Computed values

* 5-layer stack of WS2 in AbA BcB CbC AcA CbC stacking, stacking listed bottom to top, anions in uppercase: rev-vdW-DF2 (remark: not checked against measurements) valence band maximum relative to the vacuum above -5.380 eV, conduction band minimum relative to the vacuum above -4.304 eV
* 5-layer stack of MoS2 in AbA BcB AbA BcB CbC stacking, stacking listed bottom to top, anions in uppercase: DFT-LDA (remark: not checked against measurements) valence band maximum relative to the vacuum above -5.451 eV, conduction band minimum relative to the vacuum above -4.638 eV